DFT results

According to DFT-r2SCAN, the Ta-W-Mn compound Ta₄WMn₅ in P4/mmm has a DOS at the Fermi level of 0.29 per eV per atom.
At the DFT-r2SCAN level, Mo3Zn2N in P4132 shows a DOS at the Fermi level of 0.54 per eV per atom.
At the r2SCAN+rVV10 level, La5Al2Te2 in Cmce shows a DOS at the Fermi level of 0.67 per eV per atom.
According to r2SCAN+rVV10, ordered LaTe₀.₅Se₀.₁₂₅S₀.₃₇₅ in R3̄m has a DOS at the Fermi level of 0.32 per eV per atom.